First-principles data

Q: What does DFT-PBEsol give for CdCN2 in No. 166?
A: The lowest zone-center optical phonon frequency (negative if imaginary) is 190.3 cm^-1.

Task: estimate the SevenNet-l3i5+D3(BJ) (machine-learned potential) result for CaMg5P4 in No. 164 ((0001) biaxial strain, ε∥ = +2.4%, ε⊥ = 0).
Answer: lowest zone-center optical phonon frequency (negative if imaginary) 76.19 cm^-1

Task: estimate the DFT-PBEsol result for SrLi2PtPb in No. 107.
Answer: lowest zone-center optical phonon frequency (negative if imaginary) 62.34 cm^-1

Task: estimate the DFT-PBEsol result for LaYO2 in R-3m (at 4.5 GPa).
Answer: lowest zone-center optical phonon frequency (negative if imaginary) 91.28 cm^-1

Q: What does rev-vdW-DF2 give for CdI2-type SiS2 (+2.25% axial strain along [11-20] at fixed cross-section)?
A: The lowest zone-center optical phonon frequency (negative if imaginary) is 223.4 cm^-1.

Task: estimate the DFT-PBEsol result for NiZrO3 in No. 148 ((10-10) biaxial strain, ε = +1.5%).
Answer: lowest zone-center optical phonon frequency (negative if imaginary) 160.1 cm^-1

Task: estimate the DFT-PBEsol result for RbK2NbO4 in No. 121.
Answer: lowest zone-center optical phonon frequency (negative if imaginary) 63.12 cm^-1, average high-frequency dielectric constant 2.622, orientationally averaged refractive index in the long-wavelength limit 1.619 and signed birefringence (nε − nω) -0.021

Task: estimate the DFT-HSE06 result for A15 Mo3Sn in No. 223 ((110) biaxial strain, ε = -0.8%).
Answer: lowest zone-center optical phonon frequency (negative if imaginary) 108.5 cm^-1

Q: What does DFT-PBEsol give for Hf3NbBi2P2 in No. 156 (lattice parameters set to Hf3ZrBi2P2 values)?
A: The lowest zone-center optical phonon frequency (negative if imaginary) is 67.25 cm^-1.

Q: What does DFT-PBEsol give for InGaAsSb in No. 156?
A: The lowest zone-center optical phonon frequency (negative if imaginary) is 32.79 cm^-1.

Q: What does PET-MAD-S 1.6 (machine-learned potential) give for Ba2YAu5S6 in No. 12?
A: The lowest zone-center optical phonon frequency (negative if imaginary) is -57.72 cm^-1.

Q: What does PET-MAD-S 1.6 (machine-learned potential) give for GeTa3C3Sn in Amm2?
A: The lowest zone-center optical phonon frequency (negative if imaginary) is 73.98 cm^-1.